[HSE] Bi₂GeO₅ in No. 36, Bi_Ge defect: zero phonon line (electron capture at charge 0) = 2.62 eV, relaxation energy (electron capture at charge 0) = 1.42 eV, mean phonon energy (electron capture at charge 0) = 46 meV, classical barrier to nonradiative capture (electron capture at charge 0) = 0.25 eV, emission peak if radiative (electron capture at charge 0) = 1.20 eV, emission width at 300 K (electron capture at charge 0) = 0.71 eV
[HSE] CuCoF₄ in No. 65, (110) facet, outermost layer a half layer of Cu, subsurface F, from the bulk band edges: ionization potential = 7.59 eV
[r²SCAN] LiSr₄Si₄N₈F in No. 104, (110) facet, outermost layer a half layer of N, subsurface Si: surface energy = 1.47 J/m²
[HSE] GaIrS in No. 31, (010) facet, outermost layer S, subsurface Ir, from the bulk band edges: electron affinity = 5.72 eV
[HSE] calcium hexafluoroplatinate(IV) (CaPtF₆) in No. 163, (101̄2) facet, outermost layer 2 F, subsurface 2 F, from the bulk band edges: electron affinity = 4.99 eV
[r²SCAN] NaHoGeO4 in Pnma, (101) surface, ending in half a plane of Na over 3 O (remark: 4f levels left out): filled surface states above valence top = 0.47 eV, empty surface states below conduction bottom = 0.37 eV, tensile surface stress averaged over directions = 0.2 N/m
[r²SCAN] Na₃Ca₃AlP₄ in No. 186, (101̄0) facet, outermost layer Ca, subsurface 2 Na, from the bulk band edges: ionization potential = 2.59 eV
[r2SCAN with HSE06 band edges] ZnS in P3m1, P on S's site, site 1a at 0 0 0.09, in the growth that favours it most: formation energy with Fermi level in mid gap = 0.61 eV